{"compound": "NbV3Mo2Si4", "space_group": "Amm2", "method": "r2SCAN-L", "remark": "doubtful: it includes the strain energy of another functional's geometry", "mixing energy relative to Nb₂MoSi₂ and V₂MoSi₂ in the P4/mbm structure [meV/atom]": 16.94}